* SiH2Cl2 on clean, adsorbate-free zinc-blende ZnS(110), undissociated, 0.82 molecules/nm²: r2SCAN+rVV10 d_min(Cl_ads-Zn_surf) 2.79 Å, largest change in Si-Cl bond length on adsorption 0.018 Å, largest change in Si-H bond length on adsorption -0.006 Å